Simulation summary

- Fe₄Pd₅(301) surface in I4/mmm: DFT (r2SCAN) surface energy γ 1.62 J/m²
- Ba₂GeTe₂Se₂(101̄) surface in P2₁/m: r²SCAN+rVV10 surface energy γ 0.31 J/m²
- RbCeTe₂(101̄7) surface in R3̄m: r²SCAN+rVV10 surface energy γ 0.43 J/m²
- CaFe2O4-type strontium scandate(100) surface: DFT-PBEsol surface energy γ 1.12 J/m²
- Sc2MgO in R-3m, (0001) surface: DFT-PBEsol surface energy γ 1.23 J/m²
- LaMg₂Pd(130) surface in Cmcm: DFT (r2SCAN) surface energy γ 0.96 J/m²
- AgCdInSe₃(112) surface in Cm: r²SCAN+rVV10 surface energy γ 0.47 J/m²
- La₃SiCl₃(210) surface in I4₁32: DFT (r2SCAN) surface energy γ 0.57 J/m²
- ScZrMnNi₃(112̄0) surface in R3m: DFT (r2SCAN) surface energy γ 2.14 J/m²
- B2 LuAu(111) surface in Pm3̄m: DFT (r2SCAN) surface energy γ 1.28 J/m²
- FeNiCuGe₂(011̄1) surface in P3m1: DFT (r2SCAN) surface energy γ 1.22 J/m²
- Hf3MnFe8 in P3m1, (11-22) surface: DFT (r2SCAN) surface energy γ 2.46 J/m²
- TbCdSn₂(100) surface in P4/mmm: DFT (r2SCAN) surface energy γ 0.74 J/m²
- V₅GeSi₂(114) surface in I4/mcm: DFT (r2SCAN) surface energy γ 2.49 J/m²
- Zr₃AlO(211) surface in Pm3̄m: r²SCAN+rVV10 surface energy γ 1.72 J/m²
- Ag₈Cd₃AuGe₄Te₁₂Se₄(111) surface in Cm: r²SCAN+rVV10 surface energy γ 0.43 J/m²
- Sr₂CaP₂(130) surface in Cmc2₁: DFT (r2SCAN) surface energy γ 0.63 J/m²
- MgTi₃(221) surface in Pm3̄m: DFT (r2SCAN) surface energy γ 1.61 J/m²
- Pt₇Cd(211) surface in Fm3̄m: DFT (r2SCAN) surface energy γ 1.75 J/m²
- ZrTe₄(101) surface in I4₁/a: DFT (r2SCAN) surface energy γ 0.17 J/m²
- Pd3Ag in I4/mmm, (112) surface: DFT (r2SCAN) surface energy γ 1.52 J/m²
- Rh₅Pt₂(001) surface in I4/mmm: DFT (r2SCAN) surface energy γ 1.84 J/m²
- LaY₂Te₄(131) surface in Cmcm: r²SCAN+rVV10 surface energy γ 0.64 J/m²
- Mg₂IrAl₃(213̄0) surface in P6₃/mmc: DFT (r2SCAN) surface energy γ 1.08 J/m²
- Nb₄NiSi(102) surface in P4/mcc, non-spin-polarized: DFT (r2SCAN) surface energy γ 2.68 J/m²
- Ti₆ON₂(211) surface in P4₂/mnm: DFT (r2SCAN) surface energy γ 2.53 J/m²
- Mg₃MnNi₈(112̄6) surface in R3m: DFT (r2SCAN) surface energy γ 1.86 J/m²
- TiTa₈(100) surface in I4/mmm: DFT-PBEsol surface energy γ 2.52 J/m²
- Sc₃Ge₇(010) surface in Cmmm: r²SCAN+rVV10 surface energy γ 1.05 J/m²
- monoclinic molybdenum(IV) oxide(011) surface: DFT (r2SCAN) surface energy γ 1.65 J/m²
- Mg₄PdGa(110) surface in F4̄3m: DFT (r2SCAN) surface energy γ 0.98 J/m²
- PbZrO₃ (lead zirconium oxide) in Pbam, (010) slab: DFT (r2SCAN) surface energy γ 1.08 J/m²